Calculated properties

Silver as a solute on the (111) face of cubic Ir in #225 (unreconstructed, with the B step (close-packed, with a triangular microfacet), on the vicinal (332) surface with terraces 12.5 Å wide, one Ag per 8.1 Å of step, with Ag as an adatom on the terrace, in an hcp hollow) was studied in DFT-PBEsol, where its vertical distance above the unrelaxed terrace plane equals 2.13 Å and its minimum Ag-Ir distance equals 2.71 Å.
The solute In on the (111) surface of Al in Fm-3m (unreconstructed, with the B step (close-packed, with a triangular microfacet), on the vicinal (332) surface with terraces 13.1 Å wide, one In per 8.5 Å of step, with In as an adatom on the terrace, in an hcp hollow) was studied in DFT-PBEsol, where its vertical distance above the unrelaxed terrace plane equals 2.38 Å and its minimum In-Al distance equals 2.92 Å.
Within DFT-PBEsol, an atomic P adsorbate on the (111)-oriented surface of cubic Cu in #225 (unreconstructed, with the A step (close-packed, with a square microfacet), on the vicinal (557) surface with terraces 12.4 Å wide, one P per 7.6 Å of step, with P in the terrace's middle, in an fcc hollow, bonded to 3 Cu of the terrace) is found to have a vertical distance above the unrelaxed terrace plane of 1.57 Å and a minimum P-Cu distance of 2.20 Å.
An atomic S adsorbate on the (110)-oriented surface of cubic Mo in #229 (unreconstructed, with the step along [1-11], on the vicinal (5 4 -1) surface with terraces 11.5 Å wide, one S per 8.1 Å of step, with S in the terrace's middle, bonded to 3 Mo of the terrace) was studied in DFT-PBEsol, where its vertical distance above the unrelaxed terrace plane equals 1.62 Å and its minimum S-Mo distance equals 2.36 Å.